First-principles data

* cubic Y2O3, titanium substituting for yttrium, charge +1, on the Y site with 6 O at 2.28 Å, atom: Y with 6 O at 2.24 to 2.37 Å, 3.5 Å from the defect: HSE06 ΔSCF on r2SCAN geometries (remark: such values missed their lab check, which had only other elements) Y 3d XPS chemical shift vs. the equivalent site in the defect-free crystal 0.39 eV, Y 3d binding energy minus its site-averaged value in the defect-free lattice 0.36 eV